First-principles data

With DFT-HSE06, we obtain for a Ti atom occupying a B lattice site in BN (space group #216) (charge -1, spin 1, about Td symmetry, nucleus: B with 4 N at 1.56 to 1.57 Å, 4.42 Å from the atom with the most spin, mean of 24 alike) (remark: in a test radical the isotropic part was over 25% off the all-electron value) a boron-11 hyperfine tensor eigenvalue closest to zero of 0.00 MHz, a principal ¹¹B hyperfine coupling constant with the second-largest absolute value of -0.06 MHz, a ¹¹B principal hyperfine component A_zz (largest in magnitude) of 0.77 MHz and a part of the ¹¹B hyperfine constant a_iso due to core-electron spin polarization of 0.00 MHz. Calculations on B on C's site next to N on C's site in C (space group Fd-3m) (charge -1, spin 1/2, about Cs symmetry, nucleus: B with 1 N at 1.52 Å and 3 C at 1.57 to 1.59 Å, part of the defect, 2.73 Å from the atom with the most spin) with DFT-HSE06 (remark: in a test radical the isotropic part was over 25% off the all-electron value) yield a boron-11 hyperfine tensor eigenvalue closest to zero of 0.04 MHz, a principal ¹¹B hyperfine coupling constant with the second-largest absolute value of -3.75 MHz, a ¹¹B principal hyperfine component A_zz (largest in magnitude) of -4.63 MHz and a part of the ¹¹B hyperfine constant a_iso due to core-electron spin polarization of 0.64 MHz.